According to PBEsol on r2SCAN geometries, Fe diffusion via vacancies in Ta₂C (tantalum hemicarbide) [P-3m1] (on Ta's site, paired with a vacancy of Ta) (remark: not checked against measurements; activation energies built on it missed their lab check) has a migration barrier (within the (001) plane) of 2.82 eV, a upper bound on the migration barrier (in all three dimensions) of 4.35 eV and a top of the highest hop in which the guest moves (above the lowest guest-vacancy pair) of 2.75 eV.

According to ωB97M-V/SMD//B3LYP-D4, rupture of the Si–O linkage of SiF₃-OSi(OH)₃ (a molecular model of SiO₂) in water on attack by HO₂⁻ (whose O–O linkage stays intact) (3 further explicit waters, etchant at 1 mol/L, an alternative to the lowest path found, associative path) (remark: this method missed its lab check; the vibrations don't confirm a saddle) has a Gibbs energy barrier at 25 °C (largest rise from the reactants or any minimum reached first) of 45.5 kJ/mol.

At the rev-vdW-DF2 level, CH₃O/RuAl(110), Al/Ru-terminated surface (1.01 nm² cell) (remark: the surface itself rearranges) shows a work function (9.9 per nm²) of 2.88 eV, a mean Bader charge per adsorbate (9.9 per nm²) of -0.82 e, a work function (10.9 per nm²) of 3.03 eV, a mean Bader charge per adsorbate (10.9 per nm²) of -0.81 e, a work function (11.8 per nm²) of 2.82 eV and a mean Bader charge per adsorbate (11.8 per nm²) of -0.80 e.

At the DFT (PBEsol) level, the band of the rock of CH3 bonded to O (6 modes per cell) at the reacting site before the step O-Hf(OMe)3* → O-HfH(OMe)2* + H2C=O (earlier: Hf(OMe)4 monomer binds at O-H and loses OMe as MeOH) on hydroxylated (101) face of α-cristobalite SiO₂ with 4.9 OH nm⁻² present as single silanols (1.6 nm² cell) (remark: not checked against measurements) shows an infrared intensity (per cell, field normal to the surface) of 3.8 km/mol.

According to r2SCAN+rVV10, the reaction Si-O + NH3 → Si-NH2 + H-O of one molecule with one Si-O bond in amorphous HfSiO4 (at one 1.62 Å bond picked as typical, with the attacked Si bonded to 4 O, and the leaving O to 2 Si at an angle of 133° to the bond, with the molecule beside it, before it reacts) (remark: a learned potential made the glass; other bonds change too) has a Bader charge of the attacked Si of 3.25 e, a Bader charge of the leaving O of -1.63 e, a Bader charge of the molecule's N of -1.25 e and a Bader charge of the transferred H of 0.48 e.

According to PBE0-D3(BJ)/SMD//B3LYP-D4, Si(OSiH₃)(OH)₂–OSiH₃ + H₃O⁺(aq) (Si–O acid hydrolysis, SiO₂ cluster model) (1 further explicit water, etchant at 1 mol/L, associative path) (remark: this method missed its lab check; the change with temperature is unreliable; with so few waters the barrier may be far off) has a log10 of the Eyring rate per bond in s⁻¹ (80 °C, 1 mol/L of etchant) of -0.6 and a log10 of the Eyring rate per bond in s⁻¹ (160 °C, 1 mol/L of etchant) of 0.3.

At the PBEsol ΔSCF on r2SCAN+rVV10 geometries level, an F atom (in F5W; bonded to W; F-W 1.87 Å) of the adsorbed product of the step O-H* + WF6 → O-WF5* + HF on hydroxylated hexagonal La2O3(0001), with 10.0 OH per nm² (coverage 0.83 per nm²) (remark: its lab check passed, but had no case like this; one of several forms of this termination; the surface is metastable, as it has a lower form; the product may have lower forms; a little less sure, as it converged slowly) shows a core-level F 1s binding energy (from the vacuum level of the adsorbate-free surface, calibrated to one measured line) of 688.40 eV.

At the PBEsol ΔSCF on r2SCAN geometries level, a Sc–S defect pair (Sc_Si–S_C) in 4H-silicon carbide [P6₃mc] (4H polytype, charge +1, on the C site with 4 Si at 1.89 Å and the Si site with 4 C at 1.88 to 1.89 Å, atom: C with 3 Si at 1.82 to 1.85 Å and 1 Sc at 2.07 Å, 2.1 Å from the defect) (remark: such values missed their lab check) shows a core-level C 1s binding-energy shift (relative to the same site in the perfect crystal) of -0.65 eV and a core-level C 1s binding-energy shift (relative to the mean over C's sites in the perfect crystal) of -0.68 eV.